HSE06 on r2SCAN geometries gives ruthenium interstitial in amorphous Ge2As3Se5 (charge +2, Fermi level at mid-gap, mean over cells' lowest sites) (remark: not checked against measurements; a learned potential made the glass; the guest binds to a flaw of the glass in some cells; the glass settled further in some cells) a solution energy (against a free Ru atom) of -4.59 eV.
harmonic transition-state theory on RPBE//rev-vdW-DF2 predicts that the TiI4* → TiI3* + I* step on Al-terminated Al3Ti(110) at a C2H5 precoverage of 5.7 nm⁻² (1.4 nm² cell) (remark: the saddle has no imaginary mode on a rigid slab; the program warned about an electronic state; the layer rearranges into a higher form than its reference, and a lower one may exist; may be too fast, as any rise to the separated fragments isn't counted; the reactant is unbound in this method, so this means little) has a log10 of the forward rate constant in s⁻¹ (200 °C) of -8.4, a log10 of the forward rate constant in s⁻¹ (300 °C) of -4.8 and a log10 of the forward rate constant in s⁻¹ (400 °C) of -2.2.
harmonic transition-state theory on r2SCAN+rVV10//rev-vdW-DF2 predicts that the reaction CH3OH* → CH2OH* + H* on Ir(111) precovered with 1.9 acac per nm² (1.61 nm² cell, acac: acetylacetonate) (remark: the same calculation in rev-vdW-DF2 missed its lab check on clean surfaces' barriers; any barrier to entering the layer is left out) has a log10 of the reaction probability per collision from the gas (300 °C, if the layer doesn't block it) of -0.8.
GGA-PBEsol gives the V(Sc)–Mg(Sc) center in cubic scandium(III) oxide (in the lowest form on its migration path) (remark: the pair may not be bound; a rival form or path lies close; not checked against measurements) a lowest principal value of the elastic dipole (positive if it expands the crystal) (charge -4, Fermi level at the valence band top) of 9.8 eV, a middle principal value of the elastic dipole (positive if it expands the crystal) (charge -4, Fermi level at the valence band top) of 10.7 eV and a highest principal value of the elastic dipole (positive if it expands the crystal) (charge -4, Fermi level at the valence band top) of 17.7 eV.
RPBE//r2SCAN+rVV10 gives the etch step (*O)3Si(NH2) + H2O(g) → (*O)2Si(NH2)(OH) + *OH (H2O breaking the Si-O back bond) on α-cristobalite SiO2(101) slab terminated by 4.9 single Si–OH groups per nm² of surface (1.63 nm² cell) (remark: r2SCAN+rVV10 missed its lab check on barriers) an activation barrier (from the adsorbed state) of 1.93 eV.
optB88-vdW//rev-vdW-DF2 predicts that bond scission HCHO* → CH2* + O* on Mo(110) bearing 1.1 coadsorbed toluene per nm² (1.75 nm² cell) (remark: the same calculation in rev-vdW-DF2 missed its lab check on clean surfaces' barriers; the clean surface's cell may differ in width) has an energy of the transition state less that on the clean surface, both relative to the gas of -0.02 eV.
HSE06 at r2SCAN's lattice gives Si on C's site next to interstitial N in 4H-SiC in P63mc (4H polytype, charge +1, C1 symmetry, local vibrational mode: the highest of 5) a harmonic wavenumber of 1137 cm-1.
ωB97M-V/SMD//B3LYP-D4 gives aqueous Si-N scission with OH⁻ as the etching species (SiF3-NHBH2 cluster for SiBN) (3 further explicit waters, etchant at 1 mol/L, associative path) (remark: this method missed its lab check) a Gibbs energy of the reactant complex relative to the separated reactants (25 °C) of 25.3 kJ/mol, a Gibbs energy of the first transition state relative to the separated reactants (Si-O forms and H transfer, 25 °C) of 35.2 kJ/mol, a Gibbs energy of the intermediate relative to the separated reactants (adduct, 25 °C) of -75.4 kJ/mol, a Gibbs energy of the second transition state relative to the separated reactants (Si-N breaks and 2 H transfers, 25 °C) of 23.4 kJ/mol and a Gibbs energy of the product complex relative to the separated reactants (25 °C) of -122.1 kJ/mol.